Computed values

compound & space group & method & absorption of a small sphere in water (400 to 700 nm) [μm²/μm³] & absorption of a small sphere in water (700 to 1350 nm) [μm²/μm³] \\
\hline
Hf$_{2}$Co$_{2}$PdAl$_{5}$ & P4/mbm & r²SCAN & 16 & 4.2 \\
PtCuAuZn & Pmmm & r²SCAN & 19 & 4.1 \\
MgNi2In2 & Pmmn & r²SCAN & 21 & 5.5 \\
CeMg$_{2}$Si$_{2}$ & P4/mmm & r²SCAN & 13 & 5.3 \\
Au$_{13}$Zn$_{3}$ & P4mm & r²SCAN & 27 & 1.3 \\
ScPdPt$_{2}$ & P4/mmm & r²SCAN & 8.2 & 4.7 \\
CuZn$_{5}$ & Amm2 & r²SCAN & 6.6 & 4.7 \\
Sc$_{2}$MnPdC & P4/mmm & r²SCAN & 19 & 8.6 \\
TaCoRh & P63/mmc & r²SCAN & 8.7 & 3.3 \\
Sc2InSn2 & P4/mbm & r²SCAN & 13 & 4.5 \\
NaCeRhH$_{6}$ & F$\bar{4}$3m & r²SCAN & 15 & 18 \\
Fr$_{2}$KZnF$_{6}$ & Fm$\bar{3}$m & r²SCAN & 10 & 2.4 \\
LaNi5Si3 & Cmcm & r²SCAN & 20 & 5.3 \\
NaAuGa$_{3}$ & I4mm & r²SCAN & 17 & 4.3 \\
UCuGa & P6$_{3}$/mmc & r²SCAN & 12 & 4.1 \\
elemental antimony & Cmce & r2SCAN+rVV10 & 7.2 & 1.7 \\
Ca$_{2}$Rh$_{3}$PdGe$_{4}$ & P$\bar{4}$m2 & r²SCAN & 29 & 4.3 \\
Ti$_{2}$Ni$_{2}$GeSb & I$\bar{4}$2d & r²SCAN & 8.0 & 1.3 \\
Rh$_{3}$Ir$_{3}$Pt & R$\bar{3}$ & r²SCAN & 6.7 & 1.6 \\
Hf2RuPt5 & Pbam & r²SCAN & 7.5 & 4.4 \\
LaY$_{2}$SnN & P4/mmm & r²SCAN & 16 & 9.1 \\
Sc$_{4}$AuAl$_{12}$ & Im$\bar{3}$m & r²SCAN & 13 & 3.9 \\
YRh$_{4}$Ga$_{6}$ & P$\bar{6}$m2 & r²SCAN & 18 & 4.6 \\
MgAuIn & P$\bar{6}$2m & r²SCAN & 10 & 2.2 \\
YPd$_{4}$CuIn$_{2}$ & R$\bar{3}$m & r²SCAN & 25 & 4.9 \\
ScCo$_{2}$RuB & P4/mmm & r²SCAN & 10 & 3.5 \\
MnPd$_{4}$PtP & P4/mmm & r²SCAN & 14 & 4.6 \\
NbTe2 & P63/mmc & r2SCAN+rVV10 & 7.3 & 3.3 \\
Sr3CaSb2 & Immm & r2SCAN+rVV10 & 7.1 & 3.3 \\
Ti$_{3}$Mn$_{3}$Ge$_{2}$Si & P$\bar{6}$2m & r²SCAN & 14 & 4.6 \\
Sc$_{2}$PdAl$_{3}$ & R$\bar{3}$m & r²SCAN & 24 & 5.4 \\
PtSc$_{4}$Se$_{2}$S & P2/m & r²SCAN & 20 & 12 \\